Computed values

Q: What does r2SCAN give for Ce2O2Te (space group I4/mmm)?
A: The magnetic moment per atom is 0.40 μB per atom.

Q: What does r2SCAN+rVV10 give for hexagonal Sr2PtCuSb2 (space group P-6m2, no. 187)?
A: The magnetic moment per atom is 0.00 μB per atom.

Task: estimate the r2SCAN result for tetragonal Hf2ZnGe2As2 (space group P-4m2, no. 115).
Answer: magnetic moment per atom 0.00 μB per atom

Q: What does HSE06 give for orthorhombic GaOCl (space group Pbca, no. 61)?
A: The magnetic moment per atom is 0.00 μB per atom.

Task: estimate the r2SCAN+U result for tetragonal Ba3VO5 (space group I4/mcm, no. 140) (remark: the magnetic order is undecided).
Answer: magnetic moment per atom 0.00 μB per atom

Task: estimate the PBEsol result for RbKTa2O6 (space group Fm-3m).
Answer: magnetic moment per atom 0.00 μB per atom

Q: What does r2SCAN give for HoScS3 (space group Pnma) (remark: 4f moments left out)?
A: The magnetic moment per atom is 0.00 μB per atom.

Task: estimate the r2SCAN result for rhombohedral LiPt2 (space group R-3m, no. 166).
Answer: magnetic moment per atom 0.00 μB per atom

Q: What does r2SCAN give for trigonal HfTa3C4 (space group P-3m1, no. 164)?
A: The magnetic moment per atom is 0.00 μB per atom.

Task: estimate the HSE06+D3 result for tetragonal ZnGa2SnP4 (space group I-42m, no. 121).
Answer: magnetic moment per atom 0.00 μB per atom

Task: estimate the r2SCAN result for Pb2TeS (space group Pmn21).
Answer: magnetic moment per atom 0.00 μB per atom

Task: estimate the LDA result for U2Mo (space group P6/mmm).
Answer: magnetic moment per atom 0.00 μB per atom

Task: estimate the r2SCAN result for monoclinic Li5MgAg5Sb4 (space group Pm, no. 6).
Answer: magnetic moment per atom 0.00 μB per atom

Q: What does PBEsol give for tetragonal AcMg2Si2 (space group P4/mmm, no. 123)?
A: The magnetic moment per atom is 0.00 μB per atom.

Q: What does r2SCAN give for tetragonal TiTa (space group P4/nmm, no. 129)?
A: The magnetic moment per atom is 0.00 μB per atom.

Q: What does r2SCAN+rVV10 give for tetragonal Pb3Sn (space group P4/mmm, no. 123)?
A: The magnetic moment per atom is 0.00 μB per atom.

Task: estimate the PBEsol result for orthorhombic TaNb3C4 (space group Cmmm, no. 65).
Answer: magnetic moment per atom 0.00 μB per atom

Q: What does PBEsol give for tetragonal CaThV2O8 (space group I-4, no. 82)?
A: The magnetic moment per atom is 0.00 μB per atom.

Q: What does HSE06 give for rhombohedral NaAlSi7P2 (space group R3m, no. 160)?
A: The magnetic moment per atom is 0.00 μB per atom.

Task: estimate the r2SCAN result for Ca2Pd3Zn (space group R-3m).
Answer: magnetic moment per atom 0.00 μB per atom

Q: What does r2SCAN give for Bi5Ga2O5F6 (space group P4/mmm)?
A: The magnetic moment per atom is 0.00 μB per atom.

Q: What does r2SCAN+rVV10 give for monoclinic InGa3S4 (space group P2_1/m, no. 11)?
A: The magnetic moment per atom is 0.00 μB per atom.

Q: What does r2SCAN give for hexagonal LiMo3O6 (space group P6_322, no. 182)?
A: The magnetic moment per atom is 0.00 μB per atom.

Task: estimate the r2SCAN result for monoclinic Hf5ZrN4 (space group C2/m, no. 12).
Answer: magnetic moment per atom 0.00 μB per atom

Q: What does r2SCAN+rVV10 give for IrIn3 (space group P42/mnm)?
A: The magnetic moment per atom is 0.00 μB per atom.

Task: estimate the r2SCAN result for B9C2N9 (space group R3m).
Answer: magnetic moment per atom 0.00 μB per atom

Q: What does r2SCAN+rVV10 give for trigonal Ac4Cd5In3 (space group P3m1, no. 156)?
A: The magnetic moment per atom is 0.00 μB per atom.

Task: estimate the r2SCAN+rVV10 result for NiAs-type MgS (space group P63/mmc).
Answer: magnetic moment per atom 0.00 μB per atom

Q: What does r2SCAN give for rhombohedral ScCoH6 (space group R-3m, no. 166)?
A: The magnetic moment per atom is 0.00 μB per atom.

Q: What does r2SCAN give for Li11Pt2Au2 (space group P4/mmm)?
A: The magnetic moment per atom is 0.00 μB per atom.

Q: What does r2SCAN give for Si3O6I (space group C2/m)?
A: The magnetic moment per atom is 0.00 μB per atom.

Task: estimate the r2SCAN+rVV10 result for tetragonal WMo2Sb4AsTe2 (space group I4/mmm, no. 139).
Answer: magnetic moment per atom 0.00 μB per atom